Computed values

r2SCAN meta-GGA predicts that BiIrTi [F-43m] has an average net Bader charge per Ti atom of 1.48 e, an average net Bader charge per Ir atom of -1.63 e and an average net Bader charge per Bi atom of 0.15 e.